Simulation summary

(001)-oriented polar orthorhombic ZrO$_2$ (space group Pca2_1) between short-circuited (110)-oriented tungsten electrodes, 8 cation planes thick, bcc W strained to fit the film, abrupt single-domain model, polarization counted from cubic fluorite, with 1/2 O removed for each outermost cation at its top interface, polarized away from the top interface; PBEsol with a finer k-mesh on r2SCAN+rVV10 geometries (remark: the same calculation in HSE06 missed its lab check); electron barrier (interface that the polarization points away from) 1.16 eV; electron barrier (interface that the polarization points toward) 1.63 eV; hole barrier (interface that the polarization points away from) 2.69 eV; hole barrier (interface that the polarization points toward) 2.22 eV
MgZnSe$_2$ in No. 115, In at the Mg position, alloy with an ordered atomic arrangement; DD-RSH-CAM (remark: a lower state may be missing; a further charge may be stable; this method missed its lab check); highest stable charge 1 e; lowest stable charge -1 e